Computed values

| crystal | system | functional | remark | infrared intensity I⊥ (per cell, field perpendicular to the surface plane) [km/mol] |
|---|---|---|---|---|
| α-cristobalite SiO2(101) slab bearing 4.9 single silanols (≡Si-OH) per square nanometer of surface | band of the Hf-Cl stretch of Cl bonded to Hf (one mode per cell) at the reacting site after the step Hf-O-H* + HfCl4 → Hf-O-HfCl3* + HCl (earlier: HfCl4 binds at O-H and loses Cl as HCl, then H2O replaces the grafted group's Cl with OH, releasing HCl (three times)), cell covering 1.6 square nanometres | r2SCAN+rVV10 | not checked against measurements; the product may have lower forms; less sure, as it couples to atoms that were held | 0.3 |